First-principles data

Task: estimate the DFT (LDA) result for Ca2PF (Pmmn).
Answer: volume 20.1 Å³/atom

Task: estimate the DFT-r2SCAN result for the (11-20) Nb2CN surface (P-6m2) (4.5 Å thin film).
Answer: density of states within about 0.2 eV of the Fermi level 0.678 states/eV per atom

Q: What does DFT-r2SCAN give for a neutral interstitial O atom in RbBiF6 (R-3) (24-atom supercell, referenced to the pure elements)?
A: The defect formation energy is 2.35 eV.

Q: What does PET-OMat-S (machine-learned potential) give for the (11-20) surface of Ta3W2Mo (P3m1) (9.1 Å film)?
A: The surface energy is 2.66 J/m2.